Simulation summary

1. Sn2ZrSSe5 (P3m1): optB86b-vdW calculated E_g (direct) 0.897 eV
2. MnFe2Ni (P4/mmm), -0.8% (001) biaxial strain: vdW-DF-cx (remark: doubtful) electronic DOS in a window of about ±0.2 eV centered on the Fermi energy 1.116 states/eV per atom, average Fermi velocity 3.051 10⁵ m/s, spin polarisation of the electronic states near the Fermi level 5.36 %, largest on-site spin moment 1.735 μ_B
3. Y2FeNiGe4 (Amm2): GGA-PBEsol cell length a 4.112 angstrom, b-axis lattice constant 4.100 angstrom, c-axis length 16.47 angstrom, theoretical density 6.974 g/cm^3, mean nearest-neighbour (NN) spacing 2.475 angstrom
4. AgAu3Hg4S4 (P-1), -1.5% (100) biaxial strain: HSE06 calculated E_gap 2.02 eV